Calculated properties

| compound | case | method | remark | result |
|---|---|---|---|---|
| gaseous Ni(CO)2(N2) | name: dicarbonyl(dinitrogen)nickel | ωB97M-V without VV10//ωB97X-D3(BJ) | not checked against measurements | mean static electronic polarizability 11.2 Å³ |
| Cl-covered Si(001)-2×1, with one C atom just under the site | reaction SiH4(g) + Cl* → H* + SiH3Cl(g) (exchange with a surface group; the two bonds swap partners) at a surface Si atom, 2.36 nm² cell | RPBE//r²SCAN+rVV10 | not checked against measurements | adsorption energy before reaction (negative if bound) 0.07 eV; reaction energy (from the separated reactants to the separated products) -0.29 eV; reaction energy (from the separated reactants to the adsorbed products, before desorption) -0.21 eV; desorption energy of the gaseous product -0.09 eV |
| HfO2, polar orthorhombic phase (Pca21) | (101) film at 0% biaxial strain | r²SCAN+rVV10 | not checked against measurements | lattice constant a 5.231 Å; lattice constant b 5.019 Å; lattice constant c 5.043 Å |
| the gas-phase dissociative ionization e⁻ + NbEtF4 → NbF4 + C2H5⁺ + 2 e⁻ | - | ωB97M-V//ωB97X-D3(BJ) | not checked against measurements | thermochemical threshold energy at 0 K 10.16 eV |
| cubic GaP | interstitial Si (Si_i) | r²SCAN | the guest may have taken a host atom's site; this charge state isn't settled | Bader charge of the Si atom (defect charge +3) 1.95 e |
| dissociation of SiBr3I* into SiBr3* and I* on the Si-terminated TiSi(210) surface (lattice parameters b < c < a) | - | harmonic transition-state theory on r²SCAN+rVV10//rev-vdW-DF2 | the same calculation in rev-vdW-DF2 missed its lab check on barriers; it probably has a faster way to split; DFT didn't follow the whole path | log10 of the forward rate constant in s⁻¹ (200 °C) 10.3; log10 of the forward rate constant in s⁻¹ (300 °C) 10.7; log10 of the forward rate constant in s⁻¹ (400 °C) 11.0; log10 of the backward rate constant in s⁻¹ (300 °C, per site at unit coverages) -5.9; log10 of the reaction probability per collision from the gas (300 °C) 0.0 |
| N2O on Ir(111) | - | RPBE//rev-vdW-DF2 | the same calculation in rev-vdW-DF2 missed its lab check | adsorption energy (negative if bound) 0.26 eV; formation energy (against NH3(g), H2O(g) and H2(g)) 4.62 eV |
| reactant complex of the gas-phase reaction Ti(N(CH3)2)4 + C6H5OH → Ti(OC6H5)(N(CH3)2)3 + HN(CH3)2 | singlet; second reactant: a molecular model of a phenolic hydroxyl; surface modeled: an oxidised carbon mask, or a resist | ωB97X-D3(BJ) | - | entropy at 298 K and 1 bar relative to the separated reactants -181.3 J/(mol K); total Hirshfeld charge on the first reactant's atoms 0.10 e |